Formula & System & Theory & Remark & Result \\
\hline
isolated Ru adatom on a pseudomorphic Cu monolayer on Co(0001) & - & RPBE & the added element's arrangement is assumed & adatom–Cu bond length (shortest) at the most stable site 2.42 Å; z_ad − z_top(clean) at the lowest-energy site 1.91 Å; Bader charge at the most stable site 0.04 e; adatom local spin magnetic moment, magnitude, by Hirshfeld analysis at the energetically most favorable site 2.37 μB \\
AlH2F adsorbed on Al/Rh-terminated RhAl(110) & - & r2SCAN+rVV10//rev-vdW-DF2 & the same calculation in rev-vdW-DF2 missed its lab check & adsorption energy E_ads (negative = bound) -3.59 eV; formation energy referenced to solid Al and gas-phase HF and H2 -3.91 eV \\
NF3 on fluorinated monoclinic HfO2(-111) with 18.3 F/nm² & coverage 0.76 per nm², intact & RPBE-D3//r2SCAN+rVV10 & not checked against measurements; the surface is metastable, as it has a lower form & adsorption energy (negative if bound) -0.02 eV \\
Pca2₁ HfO2 with 6.25% Sn on the cation sites & (111) film at 0% biaxial strain, one quasi-random Hf30Sn2O64 cell, single domain, axis 1 the long one and 3 along the polarization as counted from fluorite & DFT-PBEsol & not checked against measurements & piezoelectric coefficient e33 -1.56 C/m²; piezoelectric coefficient e31 -1.95 C/m²; piezoelectric coefficient e32 -1.52 C/m²; piezoelectric coefficient e15 -0.30 C/m²; piezoelectric coefficient e24 0.59 C/m² \\